Calculated properties

Task: estimate the HSE06 result for AgSc2AsSe2 (space group I-4m2).
Answer: calculated E_gap 1.9 eV